Simulation summary

| Crystal | Space group | Case | Theory | Result |
|---|---|---|---|---|
| VTiTaGe$_{3}$ | Imm2, No. 44 | at 5 gigapascals | r²SCAN | distance from germanium to the furthest atom in its first coordination sphere 2.599 angstrom; relative volume variation -3.354 % |
| Lu$_{3}$ScGe$_{4}$ | Cm, No. 8 | -1% isotropic strain within the (010) plane | r²SCAN | distance from germanium to the furthest atom in its first coordination sphere 3.119 angstrom; perpendicular strain ε$_{⊥}$ along the (010) normal 0.602 % |